First-principles data

alpha-lead(II) oxide, freestanding sheet, 3 monolayers by rev-vdW-DF2 => electron affinity (EA) 2.71 eV
monoclinic Ba2LaNbO6 (C2/m), (010) surface, thickness t = 6.1 Å by PBE => electron affinity (EA) 2.35 eV
matlockite-type BaFCl (P4/nmm), (100) surface, 11.1 Å film by vdW-DF-cx => electron affinity (EA) 0.36 eV
trigonal PbSiGe2 (P3m1), (11-20) surface, thickness t = 4.2 Å by r2SCAN => electron affinity (EA) 4.52 eV
orthorhombic HfSnO4 (Cmmm), (100) surface, thickness t = 13.6 Å by PW91 => electron affinity (EA) 6.04 eV
SnSi5 (P3m1), (11-20) surface, 7.9 Å film, hydrogen-capped by LDA => electron affinity (EA) 3.72 eV
monoclinic HZO (P21/m), (010) surface, thickness t = 3.6 Å by PBEsol => electron affinity (EA) 2.54 eV
trigonal cesium hexafluorozirconate (P-3m1), (10-10) surface, thickness t = 5.4 Å by LDA => electron affinity (EA) 0.85 eV
Pt2SeSTe2, freestanding sheet by PBEsol (remark: doubtful) => electron affinity (EA) 4.95 eV
wurtzite GaSb (P63mc), (10-10) surface, 3.7 Å film by HSE06 => electron affinity (EA) 3.47 eV; vs expt.: GaSb (F-43m): electron affinity = 4.06 eV (approximate value)
orthorhombic Sc3In2N5 (Immm), (010) surface, thickness t = 6.8 Å by r2SCAN => electron affinity (EA) 2.45 eV
rhombohedral In4NP3 (R3m), (11-20) surface, thickness t = 8.1 Å by PBEsol => electron affinity (EA) 4.37 eV
trigonal HfSiC2 (P3m1), (11-20) surface, thickness t = 10.0 Å by PBEsol => electron affinity (EA) 2.45 eV
trigonal CaMg2Sb2 (P-3m1), (0001) surface, thickness t = 7.5 Å by r2SCAN => electron affinity (EA) 2.26 eV
rhombohedral Pb4S3Se (R-3m), (10-10) surface, thickness t = 3.7 Å by PBE => electron affinity (EA) 3.56 eV
2H-aluminum phosphide, (11-20) surface, thickness t = 9.7 Å by optB86b-vdW => electron affinity (EA) 4.06 eV
strontiofluorite (strontium fluoride), (110) surface, thickness t = 6.1 Å by HSE06@PBE => electron affinity (EA) 0.83 eV
monoclinic Sb4Se3Te3 (C2/m), freestanding sheet, 1L nanosheet by SCAN => electron affinity (EA) 4.60 eV
In3AsSb2 (Imm2), (010) surface, 13.5 Å film by HSE06 => electron affinity (EA) 4.04 eV
Si3H, freestanding sheet, fluorine replacing the outermost hydrogen by HSE06 => electron affinity (EA) 5.57 eV
orthorhombic chromium vanadate, (110) surface, thickness t = 9.2 Å by PBEsol => electron affinity (EA) 4.70 eV
ZrO2 (Pca21), (100) surface, 8.0 Å film by PBE => electron affinity (EA) 3.42 eV; vs expt.: ZrO2 (phase not stated): electron affinity = 2.07 eV
tetragonal La2GaAlO6 (I4/m), (100) surface, thickness t = 10.8 Å by PBEsol => electron affinity (EA) 2.90 eV
Ga2Al2P3Cl3, (100)-oriented slab, ca. 10 Å thick, in the ordered crystal's own setting by LAK => electron affinity (EA) 3.84 eV